Simulation summary

Al2CuCo (#44)
functional: DFT-LDA
DOS within ~0.2 eV of EF: 0.341 states/eV per atom
⟨vF⟩: 4.969 10⁵ m/s

Pt4SiP (#166)
functional: optB88-vdW
DOS within ~0.2 eV of EF: 0.839 states/eV per atom